DFT results

a-In-Ga-O (cation ratio In:Ga = 1:1), O atom (neighbours Ga at 1.88 Å (which has 3 O), In at 2.12 Å (6 O), In at 2.17 Å (6 O); 3.1 Å from the defect) at an O vacancy (charge 0; the missing O was bonded to 1 In and 2 Ga; nearest metals Ga at 1.5 Å, Ga at 1.6 Å, In at 2.3 Å, In at 3.5 Å and Ga at 3.6 Å) / r2SCAN with half a core hole (remark: such values missed their lab check; a learned potential made the glass; includes a lasting rearrangement of the glass) / oxygen K-edge absorption threshold shift ΔE relative to the same atom in the absence of the defect: -0.35 eV / shift in the center of gravity of the O K-edge absorption relative to the same atom without the defect: -0.05 eV